Calculated properties

formula	case	functional	remark	F Bader charge (ground state) [e]	final-state Bader charge of F, including the core-hole charge [e]	Bader electron gain ΔN of the adsorbate in response to core ionization (overestimates the transferred charge)	range (max − min) of F 1s shifts over like atoms in the initial-state approximation [eV]
amorphous SiO2 with 4.1 Si-CH3 per nm²	F atom (in CHF2; bonded to C; one of 2 alike) of reacted CF2 (turned into CHF2 (with H from the slab, on C)), coverage 0.69 per nm²	r2SCAN on r2SCAN+rVV10 geometries	one small patch, and a learned potential made the glass; other products may be lower	-0.67	0.07	0.32	0.06